First-principles data

We ran harmonic transition-state theory on rev-vdW-DF2 on the reaction MoCp(CO)2(NO)* + H* → Mo(CO)2(NO)* + CpH* on Mo(321) precovered with 10.8 H per nm² (cell cross-section 1.67 nm^2) (remark: this method missed its lab check on clean surfaces' barriers; an adsorbed state may be short-lived; the layer rearranges into a higher form than its reference, and a lower one may exist; only an estimate, as no saddle converged; may be too fast, as any rise to the separated fragments isn't counted; further bonds break past the saddle) and found that its lg(k_f/s⁻¹) at 200 °C, site-normalised, unit coverages is -13.9, its lg(k_f/s⁻¹) at 300 °C, site-normalised, unit coverages is -8.8 and its lg(k_f/s⁻¹) at 400 °C, site-normalised, unit coverages is -5.3.

When the reaction MoOI2* → MoI2* + O* on Mo/Si-terminated tetragonal MoSi2(110) is calculated with harmonic transition-state theory on optB88-vdW//rev-vdW-DF2 (remark: the same calculation in rev-vdW-DF2 missed its lab check on barriers), the base-10 logarithm of the forward reaction rate constant in s⁻¹ at 200 °C is 2.2, the base-10 logarithm of the forward reaction rate constant in s⁻¹ at 300 °C is 4.2, the base-10 logarithm of the forward reaction rate constant in s⁻¹ at 400 °C is 5.5 and the 300 °C reverse rate constant per site at unit coverages, log10(k/s⁻¹) is 7.7.

When SiH2Cl2* → SiH2Cl* + Cl* over Si-terminated CoSi2(111) in the presence of 1.3 iPr-amd per nm² (1.49 nm² cell, iPr-amd: N,N'-diisopropylacetamidinate) is calculated with harmonic transition-state theory on optB88-vdW//rev-vdW-DF2 (remark: the same calculation in rev-vdW-DF2 missed its lab check on clean surfaces' barriers), the base-10 logarithm of the forward reaction rate constant in s⁻¹ at 200 °C is 1.7, the base-10 logarithm of the forward reaction rate constant in s⁻¹ at 300 °C is 3.5, the base-10 logarithm of the forward reaction rate constant in s⁻¹ at 400 °C is 4.7, the 300 °C reverse rate constant per site at unit coverages, log10(k/s⁻¹) is -2.2 and the log10 γ (reaction probability per gas-phase collision with the surface, no blocking by the layer, 300 °C) is -8.1.

When the reaction RhCl(CO)2* + Si* → Rh(CO)2* + SiCl* on Si-terminated MnP-type RhSi(011) (axes b < a < c) precovered with 12.6 Si per nm² (cell cross-section 1.58 nm^2) is calculated with harmonic transition-state theory on rev-vdW-DF2 (remark: this method missed its lab check on clean surfaces' barriers; the surface itself rearranges; an adsorbed state may be short-lived; it may split as it lands; the search may have missed a lower arrangement of the layer; may be too fast, as any rise to the separated fragments isn't counted), the lg(k_f/s⁻¹) at 200 °C, site-normalised, unit coverages is 7.3, the lg(k_f/s⁻¹) at 300 °C, site-normalised, unit coverages is 8.2 and the lg(k_f/s⁻¹) at 400 °C, site-normalised, unit coverages is 8.9.

We ran harmonic transition-state theory on RPBE//rev-vdW-DF2 on the fragmentation of adsorbed Ni(PF3)2 into Ni(PF3) and PF3 adspecies on Al-terminated Ni2Al3(10-11) and found that its base-10 logarithm of the forward reaction rate constant in s⁻¹ at 200 °C is 0.4, its base-10 logarithm of the forward reaction rate constant in s⁻¹ at 300 °C is 2.6 and its base-10 logarithm of the forward reaction rate constant in s⁻¹ at 400 °C is 4.1.

When Ni(N,N,N',N'-tetramethylethylenediamine)(C2H5)Cl* + H* → Ni(N,N,N',N'-tetramethylethylenediamine)Cl* + C2H6* on Ni(111) (tmeda: tetramethylethylenediamine) is calculated with harmonic transition-state theory on r2SCAN+rVV10//rev-vdW-DF2 (remark: the same calculation in rev-vdW-DF2 missed its lab check on barriers; the barrier may be far too high, as the path may not begin at the reactant's lowest pose; only an estimate, as no saddle converged; further bonds break past the saddle), the lg(k_f/s⁻¹) at 200 °C, site-normalised, unit coverages is 7.4, the lg(k_f/s⁻¹) at 300 °C, site-normalised, unit coverages is 8.5, the lg(k_f/s⁻¹) at 400 °C, site-normalised, unit coverages is 9.2 and the 300 °C reverse rate constant per site at unit coverages, log10(k/s⁻¹) is 0.5.

We ran harmonic transition-state theory on optB88-vdW//rev-vdW-DF2 on the surface reaction C2H2* + O* ⟶ CHC* + OH* on the Ir(100) slab (remark: the same calculation in rev-vdW-DF2 missed its lab check on barriers) and found that its lg(k_f/s⁻¹) at 200 °C, site-normalised, unit coverages is -0.5, its lg(k_f/s⁻¹) at 300 °C, site-normalised, unit coverages is 1.9, its lg(k_f/s⁻¹) at 400 °C, site-normalised, unit coverages is 3.5 and its 300 °C reverse rate constant per site at unit coverages, log10(k/s⁻¹) is 3.6.

We ran harmonic transition-state theory on RPBE//rev-vdW-DF2 on the reaction AlH2(hfac)* → AlH(hfac)* + H* on Al/Cu-terminated θ-CuAl2(101) (hfac: hexafluoroacetylacetonate) (remark: the barrier may be too low, as DFT didn't follow the whole path) and found that its base-10 logarithm of the forward reaction rate constant in s⁻¹ at 200 °C is 9.0, its base-10 logarithm of the forward reaction rate constant in s⁻¹ at 300 °C is 9.8, its base-10 logarithm of the forward reaction rate constant in s⁻¹ at 400 °C is 10.3, its 300 °C reverse rate constant per site at unit coverages, log10(k/s⁻¹) is 6.1 and its log10 of the reaction probability per gas-surface collision at 300 °C is -7.1.

When the surface reaction CHC(CF3)O_ads → CC(CF3)O_ads + H_ads on single-crystal Rh(100) is calculated with harmonic transition-state theory on rev-vdW-DF2 (remark: this method missed its lab check on barriers), the base-10 logarithm of the forward reaction rate constant in s⁻¹ at 200 °C is 5.6, the base-10 logarithm of the forward reaction rate constant in s⁻¹ at 300 °C is 7.0, the base-10 logarithm of the forward reaction rate constant in s⁻¹ at 400 °C is 8.0 and the 300 °C reverse rate constant per site at unit coverages, log10(k/s⁻¹) is 7.1.

We ran harmonic transition-state theory on optB88-vdW//rev-vdW-DF2 on MoCl3* → MoCl2* + Cl* on Si-terminated Mo3Si(110) with 17.7 Si/nm² preadsorbed (cell cross-section 1.35 nm^2) (remark: the same calculation in rev-vdW-DF2 missed its lab check on clean surfaces' barriers; the surface itself rearranges; an adsorbed state may be short-lived; the search may have missed a lower arrangement of the layer) and found that its base-10 logarithm of the forward reaction rate constant in s⁻¹ at 200 °C is 11.1, its base-10 logarithm of the forward reaction rate constant in s⁻¹ at 300 °C is 11.4, its base-10 logarithm of the forward reaction rate constant in s⁻¹ at 400 °C is 11.6 and its 300 °C reverse rate constant per site at unit coverages, log10(k/s⁻¹) is 5.7.

When the reaction Co(acac)2* → Co(acac)* + acac* on Co/Si-terminated CoSi(100) precovered with 1.9 acac per nm² (1.56 nm² cell, acac: acetylacetonate) is calculated with harmonic transition-state theory on r2SCAN+rVV10//rev-vdW-DF2 (remark: the same calculation in rev-vdW-DF2 missed its lab check on clean surfaces' barriers; the energy of spin polarization is rev-vdW-DF2's; a lower path may have been missed; only an estimate, as no saddle converged; the slab's lower magnetic state isn't used; may be too fast, as any rise to the separated fragments isn't counted; may be off by tenths of an eV, from the treatment of spin; may be bound too weakly, as this method favours another spin), the base-10 logarithm of the forward reaction rate constant in s⁻¹ at 200 °C is -16.4, the base-10 logarithm of the forward reaction rate constant in s⁻¹ at 300 °C is -11.5 and the base-10 logarithm of the forward reaction rate constant in s⁻¹ at 400 °C is -8.0.

We ran harmonic transition-state theory on r2SCAN+rVV10//rev-vdW-DF2 on Hf(NH3)F* → Hf(NH3)* + F* on Hf/N-terminated HfN(100) (remark: the same calculation in rev-vdW-DF2 missed its lab check on barriers) and found that its base-10 logarithm of the forward reaction rate constant in s⁻¹ at 200 °C is 1.8, its base-10 logarithm of the forward reaction rate constant in s⁻¹ at 300 °C is 3.6, its base-10 logarithm of the forward reaction rate constant in s⁻¹ at 400 °C is 4.8 and its 300 °C reverse rate constant per site at unit coverages, log10(k/s⁻¹) is 7.1.

We ran harmonic transition-state theory on optB88-vdW//rev-vdW-DF2 on the elementary step CH3CH2OH* → CH2CH2OH* + H* on Cl-covered Ru(0001) with 5.9 preadsorbed Cl atoms per nm² (cell cross-section 1.02 nm^2) (remark: the same calculation in rev-vdW-DF2 missed its lab check on clean surfaces' barriers; the barrier may be too high, as the path starts above the reactants' lowest state) and found that its base-10 logarithm of the forward reaction rate constant in s⁻¹ at 200 °C is 3.3, its base-10 logarithm of the forward reaction rate constant in s⁻¹ at 300 °C is 4.7, its base-10 logarithm of the forward reaction rate constant in s⁻¹ at 400 °C is 5.7 and its 300 °C reverse rate constant per site at unit coverages, log10(k/s⁻¹) is 8.1.

We ran harmonic transition-state theory on r2SCAN+rVV10//rev-vdW-DF2 on the reaction SiN(CH3)2* + H* → HN(CH3)2* + Si* on Sc/Si-terminated ScSi(010) (axes c < a < b) (remark: the same calculation in rev-vdW-DF2 missed its lab check on barriers; a lower path, on which other bonds change too, may exist) and found that its lg(k_f/s⁻¹) at 200 °C, site-normalised, unit coverages is -7.4, its lg(k_f/s⁻¹) at 300 °C, site-normalised, unit coverages is -3.8, its lg(k_f/s⁻¹) at 400 °C, site-normalised, unit coverages is -1.2 and its 300 °C reverse rate constant per site at unit coverages, log10(k/s⁻¹) is -4.5.

We ran harmonic transition-state theory on RPBE//rev-vdW-DF2 on the reaction Al(Me-amd)Cl* → AlCl* + Me-amd* on Al-terminated NiAl(100) (Me-amd: N,N'-dimethylacetamidinate) and found that its base-10 logarithm of the forward reaction rate constant in s⁻¹ at 200 °C is 8.6, its base-10 logarithm of the forward reaction rate constant in s⁻¹ at 300 °C is 9.6 and its base-10 logarithm of the forward reaction rate constant in s⁻¹ at 400 °C is 10.2.

We ran harmonic transition-state theory on r2SCAN+rVV10//rev-vdW-DF2 on the elementary step Ta((CH3)3CNH2)(NH)* → Ta(NH)* + (CH3)3CNH2* over ε-TaN(10-11) with N termination (remark: the same calculation in rev-vdW-DF2 missed its lab check on barriers) and found that its base-10 logarithm of the forward reaction rate constant in s⁻¹ at 200 °C is -0.2, its base-10 logarithm of the forward reaction rate constant in s⁻¹ at 300 °C is 2.2, its base-10 logarithm of the forward reaction rate constant in s⁻¹ at 400 °C is 3.9 and its 300 °C reverse rate constant per site at unit coverages, log10(k/s⁻¹) is 0.9.

When the reaction SiH3CH3* → CH3* + SiH3* on Si-terminated C54-TiSi2(111) precovered with 8.8 Br per nm² (1.36 nm² cell) is calculated with harmonic transition-state theory on r2SCAN+rVV10//rev-vdW-DF2 (remark: the same calculation in rev-vdW-DF2 missed its lab check on clean surfaces' barriers; the surface itself rearranges; an adsorbed state may be short-lived; the layer has a lower arrangement that the search missed; the search may have missed a lower arrangement of the layer; may include a further rebuilding of the surface; the layer is metastable; only an estimate, as no saddle converged), the base-10 logarithm of the forward reaction rate constant in s⁻¹ at 200 °C is -15.7, the base-10 logarithm of the forward reaction rate constant in s⁻¹ at 300 °C is -11.4 and the base-10 logarithm of the forward reaction rate constant in s⁻¹ at 400 °C is -8.4.

We ran harmonic transition-state theory on rev-vdW-DF2 on Al(N(CH3)2)3Cl* ⟶ Al(N(CH3)2)2Cl* + N(CH3)2* over Al-terminated D023-ZrAl3(110) (remark: this method missed its lab check on barriers) and found that its base-10 logarithm of the forward reaction rate constant in s⁻¹ at 200 °C is 9.7, its base-10 logarithm of the forward reaction rate constant in s⁻¹ at 300 °C is 10.2, its base-10 logarithm of the forward reaction rate constant in s⁻¹ at 400 °C is 10.6 and its 300 °C reverse rate constant per site at unit coverages, log10(k/s⁻¹) is -1.3.

When the reaction SiICH3* → CH3* + SiI* on Si-terminated Mo5Si3(110) is calculated with harmonic transition-state theory on rev-vdW-DF2 (remark: this method missed its lab check on barriers), the base-10 logarithm of the forward reaction rate constant in s⁻¹ at 200 °C is -3.7, the base-10 logarithm of the forward reaction rate constant in s⁻¹ at 300 °C is -0.9, the base-10 logarithm of the forward reaction rate constant in s⁻¹ at 400 °C is 1.1 and the 300 °C reverse rate constant per site at unit coverages, log10(k/s⁻¹) is 1.9.

When the reaction SiH3N(C(CH3)(NCH3))(CH3)* → SiH2N(C(CH3)(NCH3))(CH3)* + H* on Ni/Si-terminated NiSi(010) (axes b < a < c) is calculated with harmonic transition-state theory on RPBE//rev-vdW-DF2 (remark: it probably has a faster way to split), the base-10 logarithm of the forward reaction rate constant in s⁻¹ at 200 °C is 7.8, the base-10 logarithm of the forward reaction rate constant in s⁻¹ at 300 °C is 8.6, the base-10 logarithm of the forward reaction rate constant in s⁻¹ at 400 °C is 9.2, the 300 °C reverse rate constant per site at unit coverages, log10(k/s⁻¹) is 4.8 and the log10 of the reaction probability per gas-surface collision at 300 °C is -7.8.

We ran harmonic transition-state theory on r2SCAN+rVV10//rev-vdW-DF2 on the reaction Mo(N(CH3)2)4(NH2)* → Mo(N(CH3)2)4* + NH2* on Mo/N-terminated β-Mo2N(001) (remark: the same calculation in rev-vdW-DF2 missed its lab check on barriers; may include the slab's own magnetism) and found that its base-10 logarithm of the forward reaction rate constant in s⁻¹ at 200 °C is 3.1, its base-10 logarithm of the forward reaction rate constant in s⁻¹ at 300 °C is 5.0, its base-10 logarithm of the forward reaction rate constant in s⁻¹ at 400 °C is 6.3 and its 300 °C reverse rate constant per site at unit coverages, log10(k/s⁻¹) is 5.9.

We ran harmonic transition-state theory on r2SCAN+rVV10//rev-vdW-DF2 on hydrogen transfer from adsorbed Si3H8 to the Si-terminated HfSi(210) surface (b < c < a setting) to form adsorbed SiH3SiHSiH3 (remark: the same calculation in rev-vdW-DF2 missed its lab check on barriers; an adsorbate has partly split; the barrier may be too low, as DFT didn't follow the whole path) and found that its base-10 logarithm of the forward reaction rate constant in s⁻¹ at 200 °C is 6.1, its base-10 logarithm of the forward reaction rate constant in s⁻¹ at 300 °C is 7.5 and its base-10 logarithm of the forward reaction rate constant in s⁻¹ at 400 °C is 8.4.

When the reaction Si2H6* → 2 SiH3* on Si-terminated tetragonal WSi2(112) precovered with 4.8 CH3 per nm² (cell cross-section 1.24 nm^2) is calculated with harmonic transition-state theory on r2SCAN+rVV10//rev-vdW-DF2 (remark: the same calculation in rev-vdW-DF2 missed its lab check on clean surfaces' barriers; the barrier may be too high, as the path starts above the reactants' lowest state; the layer rearranges into a higher form than its reference, and a lower one may exist), the base-10 logarithm of the forward reaction rate constant in s⁻¹ at 200 °C is -8.3, the base-10 logarithm of the forward reaction rate constant in s⁻¹ at 300 °C is -4.9, the base-10 logarithm of the forward reaction rate constant in s⁻¹ at 400 °C is -2.5, the 300 °C reverse rate constant per site at unit coverages, log10(k/s⁻¹) is -3.7 and the log10 γ (reaction probability per gas-phase collision with the surface, no blocking by the layer, 300 °C) is -18.2.

We ran harmonic transition-state theory on r2SCAN+rVV10//rev-vdW-DF2 on the reaction CHCCHCHCHO* → CHCCHCHCO* + H* on Pt(111) (remark: the same calculation in rev-vdW-DF2 missed its lab check on barriers) and found that its base-10 logarithm of the forward reaction rate constant in s⁻¹ at 200 °C is 9.4, its base-10 logarithm of the forward reaction rate constant in s⁻¹ at 300 °C is 10.1, its base-10 logarithm of the forward reaction rate constant in s⁻¹ at 400 °C is 10.6, its 300 °C reverse rate constant per site at unit coverages, log10(k/s⁻¹) is 1.9 and its log10 of the reaction probability per gas-surface collision at 300 °C is 0.0.

We ran harmonic transition-state theory on rev-vdW-DF2 on the reaction Ru(dmbd)(CO)3* → Ru(CH3C(CH2)C(CH2)CH2)(CO)3* + H* on Al-terminated RuAl(100) precovered with 6.2 CH3 per nm² (1.61 nm² cell, dmbd: 2,3-dimethylbutadiene) (remark: this method missed its lab check on clean surfaces' barriers; the barrier may be too high, as the path starts above the reactants' lowest state; may be too fast, as any rise to the separated fragments isn't counted) and found that its base-10 logarithm of the forward reaction rate constant in s⁻¹ at 200 °C is -10.1, its base-10 logarithm of the forward reaction rate constant in s⁻¹ at 300 °C is -6.6, its base-10 logarithm of the forward reaction rate constant in s⁻¹ at 400 °C is -4.1 and its log10 γ (reaction probability per gas-phase collision with the surface, no blocking by the layer, 300 °C) is -19.7.